Simulation summary

compound	system	method	remark	result
wz-AlN:Sc (50 at.% of cations) with Sc in unbroken [0001] columns	no external stress, supercell composition Al$_{24}$Sc$_{24}$N$_{48}$, one polar domain	DFT-LDA	-	elastic constant C$_{11}$ 292 GPa; elastic constant C$_{12}$ 190 GPa; elastic constant C$_{13}$ 144 GPa; elastic constant C$_{33}$ 117 GPa; elastic constant C$_{44}$ 135 GPa
Gd-substituted wurtzite AlN (16.7% cation-site substitution)	(0001)-oriented film at +2% biaxial strain, single Al$_{40}$Gd$_8$N$_{48}$ special quasirandom structure, monodomain	GGA-PBEsol	not checked against measurements	elastic constant C$_{11}$ 272 GPa; elastic constant C$_{12}$ 113 GPa; elastic constant C$_{13}$ 109 GPa; elastic constant C$_{33}$ 243 GPa; elastic constant C$_{44}$ 94 GPa
Ca/Sn co-substituted wurtzite AlN with cation-site fractions of 12.5% Ca and 12.5% Sn	zero pressure, one Al$_{36}$Ca$_6$Sn$_6$N$_{48}$ SQS, single-domain state	GGA-PBEsol	not checked against measurements	elastic constant C$_{11}$ 289 GPa; elastic constant C$_{12}$ 123 GPa; elastic constant C$_{13}$ 104 GPa; elastic constant C$_{33}$ 266 GPa; elastic constant C$_{44}$ 83 GPa
Y-substituted wurtzite Ga$_{0.75}$Sc$_{0.25}$N (2.08% cation-site substitution)	zero pressure, one Ga$_{35}$Sc$_{12}$YN$_{48}$ SQS, single-domain state	r2SCAN+rVV10	not checked against measurements	elastic constant C$_{11}$ 294 GPa; elastic constant C$_{12}$ 141 GPa; elastic constant C$_{13}$ 121 GPa; elastic constant C$_{33}$ 259 GPa; elastic constant C$_{44}$ 78 GPa
wurtzite Al0.75Sc0.25N with Be on 2.08% of the cation sites and O on 2.08% of the anion sites	stress-free, one quasi-random Al35Sc12BeN47O cell, single domain	GGA-PBEsol	not checked against measurements	elastic constant C$_{11}$ 305 GPa; elastic constant C$_{12}$ 142 GPa; elastic constant C$_{13}$ 126 GPa; elastic constant C$_{33}$ 219 GPa; elastic constant C$_{44}$ 98 GPa
polar orthorhombic (Pca21) HfO2 with Zr on 75% of the cation sites, with the dopants filling adjacent cation planes in turn, normal to the polar phase's b axis	stress-free, Zr24Hf8O64 cell, single domain, axis 1 the long one and 3 along the polarization as counted from fluorite	r2SCAN+rVV10	not checked against measurements	elastic constant C$_{11}$ 388 GPa; elastic constant C$_{22}$ 397 GPa; elastic constant C$_{33}$ 383 GPa; elastic constant C$_{23}$ 128 GPa; elastic constant C$_{13}$ 114 GPa; elastic constant C$_{12}$ 151 GPa
Al-substituted polar orthorhombic HfO$_2$ with Al on 6.25% of cation sites and 1.56% of the O sites vacant to compensate it	σ = 0, Hf$_{30}$Al$_2$O$_{63}$ SQS (one configuration), monodomain, direction 1 = longest axis, direction 3 = +P defined from the fluorite structure	DFT-LDA	not checked against measurements	elastic constant C$_{11}$ 370 GPa; elastic constant C$_{22}$ 405 GPa; elastic constant C$_{33}$ 411 GPa; elastic constant C$_{23}$ 141 GPa; elastic constant C$_{13}$ 120 GPa; elastic constant C$_{12}$ 151 GPa
Zn/Hf co-substituted wurtzite AlN with cation-site fractions of 8.33% Zn and 8.33% Hf	zero pressure, one Al$_{40}$Zn$_4$Hf$_4$N$_{48}$ SQS, single-domain state	DFT-LDA	not checked against measurements	elastic constant C$_{11}$ 355 GPa; elastic constant C$_{12}$ 148 GPa; elastic constant C$_{13}$ 123 GPa; elastic constant C$_{33}$ 311 GPa; elastic constant C$_{44}$ 101 GPa
Gd-substituted wurtzite AlN (41.7% cation-site substitution)	zero pressure, one Al$_{28}$Gd$_{20}$N$_{48}$ SQS, single-domain state	r²SCAN	not checked against measurements	elastic constant C$_{11}$ 211 GPa; elastic constant C$_{12}$ 110 GPa; elastic constant C$_{13}$ 115 GPa; elastic constant C$_{33}$ 209 GPa; elastic constant C$_{44}$ 60 GPa
Mg/Ti co-substituted wurtzite GaN with cation-site fractions of 8.33% Mg and 8.33% Ti	(0001)-oriented film at +2% biaxial strain, single Ga$_{40}$Mg$_4$Ti$_4$N$_{48}$ special quasirandom structure, monodomain	r2SCAN+rVV10	not checked against measurements	elastic constant C$_{11}$ 302 GPa; elastic constant C$_{12}$ 110 GPa; elastic constant C$_{13}$ 97 GPa; elastic constant C$_{33}$ 299 GPa; elastic constant C$_{44}$ 92 GPa
B4 GaN with 4.17% cation deficiency and 4.17% nitrogen deficiency in the form of charge-compensating vacancies	no external stress, supercell composition Ga$_{46}$N$_{46}$, one polar domain	r²SCAN	-	elastic constant C$_{11}$ 310 GPa; elastic constant C$_{12}$ 114 GPa; elastic constant C$_{13}$ 81 GPa; elastic constant C$_{33}$ 327 GPa; elastic constant C$_{44}$ 78 GPa
polar o-HfO$_2$ co-doped on the cation sublattice with Gd (12.5%) and Nb (12.5%)	σ = 0, Hf$_{24}$Gd$_4$Nb$_4$O$_{64}$ SQS (one configuration), monodomain, direction 1 = longest axis, direction 3 = +P defined from the fluorite structure	DFT-LDA	not checked against measurements	elastic constant C$_{11}$ 383 GPa; elastic constant C$_{22}$ 391 GPa; elastic constant C$_{33}$ 360 GPa; elastic constant C$_{23}$ 133 GPa; elastic constant C$_{13}$ 122 GPa; elastic constant C$_{12}$ 159 GPa
Ca/Ta co-substituted wurtzite AlN with cation-site fractions of 4.17% Ca and 2.08% Ta	zero pressure, one Al$_{45}$Ca$_2$TaN$_{48}$ SQS, single-domain state	r²SCAN	not checked against measurements	elastic constant C$_{11}$ 372 GPa; elastic constant C$_{12}$ 135 GPa; elastic constant C$_{13}$ 111 GPa; elastic constant C$_{33}$ 339 GPa; elastic constant C$_{44}$ 112 GPa
wurtzite GaN with Zn on 16.7% of the cation sites and Ge on 16.7% of the cation sites	stress-free, one quasi-random Ga32Zn8Ge8N48 cell, single domain	r²SCAN	not checked against measurements	elastic constant C$_{11}$ 340 GPa; elastic constant C$_{12}$ 127 GPa; elastic constant C$_{13}$ 93 GPa; elastic constant C$_{33}$ 376 GPa; elastic constant C$_{44}$ 91 GPa
Li/Ta co-substituted wurtzite AlN with cation-site fractions of 16.7% Li and 16.7% Ta	zero pressure, one Al$_{32}$Li$_8$Ta$_8$N$_{48}$ SQS, single-domain state	HSE	not checked against measurements	elastic constant C$_{11}$ 285 GPa; elastic constant C$_{12}$ 136 GPa; elastic constant C$_{13}$ 111 GPa; elastic constant C$_{33}$ 163 GPa; elastic constant C$_{44}$ 105 GPa
polar orthorhombic (Pca21) Hf0.5Zr0.5O2 with Ge on 3.12% of the cation sites	stress-free, one quasi-random Zr16Hf15GeO64 cell, single domain, axis 1 the long one and 3 along the polarization as counted from fluorite	HSE	not checked against measurements	elastic constant C$_{11}$ 327 GPa; elastic constant C$_{22}$ 401 GPa; elastic constant C$_{33}$ 402 GPa; elastic constant C$_{23}$ 132 GPa; elastic constant C$_{13}$ 93 GPa; elastic constant C$_{12}$ 124 GPa
wurtzite AlN with Zn on 12.5% of the cation sites and Ti on 12.5% of the cation sites	stress-free, one quasi-random Al36Zn6Ti6N48 cell, single domain	GGA-PBEsol	not checked against measurements	elastic constant C$_{11}$ 332 GPa; elastic constant C$_{12}$ 141 GPa; elastic constant C$_{13}$ 119 GPa; elastic constant C$_{33}$ 279 GPa; elastic constant C$_{44}$ 93 GPa
wz-Al$_{0.75}$Sc$_{0.25}$N with O impurities on 6.25% of anion lattice sites, compensated by vacancies on 2.08% of cation lattice sites	(0001)-oriented film at +2% biaxial strain, single Al$_{35}$Sc$_{12}$N$_{45}$O$_3$ special quasirandom structure, monodomain	r2SCAN+rVV10	not checked against measurements	elastic constant C$_{11}$ 296 GPa; elastic constant C$_{12}$ 127 GPa; elastic constant C$_{13}$ 117 GPa; elastic constant C$_{33}$ 203 GPa; elastic constant C$_{44}$ 112 GPa
Zn/Hf co-substituted wurtzite AlN with cation-site fractions of 8.33% Zn and 8.33% Hf	(0001)-oriented film at +3% biaxial strain, single Al$_{40}$Zn$_4$Hf$_4$N$_{48}$ special quasirandom structure, monodomain	r²SCAN	not checked against measurements	elastic constant C$_{11}$ 316 GPa; elastic constant C$_{12}$ 104 GPa; elastic constant C$_{13}$ 110 GPa; elastic constant C$_{33}$ 241 GPa; elastic constant C$_{44}$ 119 GPa
B-substituted wurtzite GaN (4.17% cation-site substitution)	(0001)-oriented film at +3% biaxial strain, single Ga$_{46}$B$_2$N$_{48}$ special quasirandom structure, monodomain	r2SCAN+rVV10	not checked against measurements	elastic constant C$_{11}$ 316 GPa; elastic constant C$_{12}$ 92 GPa; elastic constant C$_{13}$ 88 GPa; elastic constant C$_{33}$ 354 GPa; elastic constant C$_{44}$ 103 GPa
Ca/Si co-substituted wurtzite Al$_{0.75}$Sc$_{0.25}$N with cation-site fractions of 4.17% Ca and 4.17% Si	zero pressure, one Al$_{32}$Sc$_{12}$Si$_2$Ca$_2$N$_{48}$ SQS, single-domain state	HSE	not checked against measurements	elastic constant C$_{11}$ 312 GPa; elastic constant C$_{12}$ 146 GPa; elastic constant C$_{13}$ 126 GPa; elastic constant C$_{33}$ 243 GPa; elastic constant C$_{44}$ 101 GPa
ZrO$_2$:(Ta,N) in the polar Pca2₁ phase, 6.25% cation-site Ta and 3.12% anion-site N	σ = 0, Zr$_{30}$Ta$_2$O$_{62}$N$_2$ SQS (one configuration), monodomain, direction 1 = longest axis, direction 3 = +P defined from the fluorite structure	r2SCAN+rVV10	not checked against measurements	elastic constant C$_{11}$ 373 GPa; elastic constant C$_{22}$ 392 GPa; elastic constant C$_{33}$ 386 GPa; elastic constant C$_{23}$ 129 GPa; elastic constant C$_{13}$ 109 GPa; elastic constant C$_{12}$ 142 GPa
B-substituted wurtzite AlN (16.7% cation-site substitution)	(0001)-oriented film at 0% biaxial strain, single Al$_{40}$B$_8$N$_{48}$ special quasirandom structure, monodomain	DFT-LDA	not checked against measurements	elastic constant C$_{11}$ 431 GPa; elastic constant C$_{12}$ 152 GPa; elastic constant C$_{13}$ 124 GPa; elastic constant C$_{33}$ 399 GPa; elastic constant C$_{44}$ 128 GPa
Pca2₁ ZrO$_2$ with 9.38% Ce on the cation sites	σ = 0, Zr$_{29}$Ce$_3$O$_{64}$ SQS (one configuration), monodomain, direction 1 = longest axis, direction 3 = +P defined from the fluorite structure	HSE	not checked against measurements	elastic constant C$_{11}$ 329 GPa; elastic constant C$_{22}$ 396 GPa; elastic constant C$_{33}$ 392 GPa; elastic constant C$_{23}$ 135 GPa; elastic constant C$_{13}$ 102 GPa; elastic constant C$_{12}$ 131 GPa
wurtzite AlN with 33.3% Sc on the cation sublattice, the Sc atoms occupying only every other basal plane	no external stress, supercell composition Al$_{32}$Sc$_{16}$N$_{48}$, one polar domain	HSE	-	elastic constant C$_{11}$ 313 GPa; elastic constant C$_{12}$ 136 GPa; elastic constant C$_{13}$ 131 GPa; elastic constant C$_{33}$ 237 GPa; elastic constant C$_{44}$ 92 GPa
Gd-substituted wurtzite GaN (8.33% cation-site substitution)	(0001)-oriented film at 0% biaxial strain, single Ga$_{44}$Gd$_4$N$_{48}$ special quasirandom structure, monodomain	r²SCAN	not checked against measurements	elastic constant C$_{11}$ 316 GPa; elastic constant C$_{12}$ 131 GPa; elastic constant C$_{13}$ 105 GPa; elastic constant C$_{33}$ 332 GPa; elastic constant C$_{44}$ 86 GPa
polar orthorhombic (Pca21) HfO2 with La on 12.5% of the cation sites and W on 6.25% of the cation sites	stress-free, one quasi-random Hf26La4W2O64 cell, single domain, axis 1 the long one and 3 along the polarization as counted from fluorite	r²SCAN	not checked against measurements	elastic constant C$_{11}$ 237 GPa; elastic constant C$_{22}$ 338 GPa; elastic constant C$_{33}$ 335 GPa; elastic constant C$_{23}$ 124 GPa; elastic constant C$_{13}$ 70 GPa; elastic constant C$_{12}$ 107 GPa
Zn-substituted wurtzite BeO (8.33% cation-site substitution)	zero pressure, one Be$_{44}$Zn$_4$O$_{48}$ SQS, single-domain state	HSE	not checked against measurements	elastic constant C$_{11}$ 420 GPa; elastic constant C$_{12}$ 131 GPa; elastic constant C$_{13}$ 101 GPa; elastic constant C$_{33}$ 449 GPa; elastic constant C$_{44}$ 131 GPa
Zn/Ti co-substituted wurtzite GaN with cation-site fractions of 8.33% Zn and 8.33% Ti	(0001)-oriented film at +2% biaxial strain, single Ga$_{40}$Zn$_4$Ti$_4$N$_{48}$ special quasirandom structure, monodomain	r²SCAN	not checked against measurements	elastic constant C$_{11}$ 304 GPa; elastic constant C$_{12}$ 107 GPa; elastic constant C$_{13}$ 94 GPa; elastic constant C$_{33}$ 313 GPa; elastic constant C$_{44}$ 92 GPa
Pca2₁ ZrO$_2$ with 6.25% Si on the cation sites	(111) thin film under -1% epitaxial strain, equal biaxial, one Zr$_{30}$Si$_2$O$_{64}$ SQS supercell, single-domain, Cartesian 1 along the longest lattice vector of the polar cell, 3 along +P with fluorite as the zero of polarization	r2SCAN+rVV10	not checked against measurements	elastic constant C$_{11}$ 326 GPa; elastic constant C$_{22}$ 378 GPa; elastic constant C$_{33}$ 384 GPa; elastic constant C$_{23}$ 135 GPa; elastic constant C$_{13}$ 112 GPa; elastic constant C$_{12}$ 130 GPa
Ca/Si co-substituted wurtzite AlN with cation-site fractions of 8.33% Ca and 8.33% Si	(0001)-oriented film at +3% biaxial strain, single Al$_{40}$Ca$_4$Si$_4$N$_{48}$ special quasirandom structure, monodomain	r2SCAN+rVV10	not checked against measurements	elastic constant C$_{11}$ 306 GPa; elastic constant C$_{12}$ 97 GPa; elastic constant C$_{13}$ 107 GPa; elastic constant C$_{33}$ 261 GPa; elastic constant C$_{44}$ 116 GPa
B-substituted wurtzite AlN (16.7% cation-site substitution)	zero pressure, one Al$_{40}$B$_8$N$_{48}$ SQS, single-domain state	r2SCAN+rVV10	not checked against measurements	elastic constant C$_{11}$ 438 GPa; elastic constant C$_{12}$ 148 GPa; elastic constant C$_{13}$ 120 GPa; elastic constant C$_{33}$ 404 GPa; elastic constant C$_{44}$ 133 GPa